{"compound": "CuHg2AlTe4", "space_group": "Pmn21", "system": "(100) surface, ending in CuAlTe2 over Hg2Te2, from the bulk band edges", "method": "hybrid DFT (HSE06)", "electron affinity [eV]": 4.16}